First-principles data

| crystal | space group | method | result |
|---|---|---|---|
| Zr2Mn2C3 | C2/m | r²SCAN | absolute value of the nuclear quadrupole coupling constant of manganese 44.7 MHz; Mn NQR frequency ν_NQR (highest line) 13.2 MHz |
| K2MgNp2Se6 | C2/m | r²SCAN+rVV10 | average Bader charge of K 0.81 e; average Bader charge of Mg 1.69 e; average Bader charge of Np 1.92 e; average Bader charge of Se -1.19 e |
| Mg4VPd15 | P4/mmm | r²SCAN | bulk modulus K 150 GPa |
| CaHf5N6 | C2/m | r²SCAN | unscreened intraband plasma energy 6.17 eV; minimum unscreened plasma energy over polarizations 5.53 eV; position of the lowest plasmon resonance 2.86 eV; width of the transparent region above the plasmon frequency 0.22 eV; −Re(ε)/Im(ε) at a wavelength of 633 nm 4.8; percentage of solar radiation absorbed by an opaque slab 20 % |
| K3LaY2Te6 | C2/m | r²SCAN+rVV10 shifted to the HSE06 gap | long-wavelength refractive index 2.46; electronic contribution to the dielectric constant 6.04; refractive index at 589 nm 2.74; zero-frequency electronic birefringence Δn(0) 0.157; double refraction for 589 nm light 0.273; direct optical absorption onset E_onset at 1 μm⁻¹ 2.82 eV |
| ZrNb5 | Cmmm | r²SCAN | Zr 4d PDOS at EF (states/eV/Zr atom) 1.37; Nb 4d PDOS at EF (states/eV/Nb atom) 1.27 |
| Y2Cu3Ga4Al | P-4m2 | r²SCAN | Y 4d PDOS at EF (states/eV/Y atom) 0.59; Cu 3d PDOS at EF (states/eV/Cu atom) 0.10; Ga 4s PDOS at EF (states/eV/Ga atom) 0.028; Ga 4p PDOS at EF (states/eV/Ga atom) 0.30; Al 3p PDOS at EF (states/eV/Al atom) 0.15 |
| HfTiCu | P4/mmm | r²SCAN | volume 16.9 Å³ per atom |
| Mo2CoPt | Pmmm | r²SCAN | imaginary part of the dielectric constant due to interband transitions at 3 eV 27; imaginary part of the dielectric constant due to interband transitions at 5 eV 11 |
| ScCoNi2Ga4 | R-3m | r²SCAN | unscreened intraband plasma energy 4.51 eV; minimum unscreened plasma energy over polarizations 2.77 eV; position of the lowest plasmon resonance 16.31 eV; −Re(ε)/Im(ε) at a wavelength of 633 nm 0.09; percentage of solar radiation absorbed by an opaque slab 42 %; visible light transmittance of a 10 nm film 31 % |
| La3RhIr2Sn3 | P-62m | r²SCAN | plasma frequency 2.70 eV; Fermi velocity vF (rms) 2.80 ×10⁵ m/s; bulk resistivity × electron mean free path 22.2 ×10⁻¹⁶ Ω m²; smallest principal plasma frequency 2.52 eV; plasma frequency along the direction where it is highest 3.04 eV; ρ × λ (best axis) 16.6 ×10⁻¹⁶ Ω m² |
| Zr6FeGa2 | P-62m | r²SCAN | Fermi-level density of states 0.96 per eV per atom |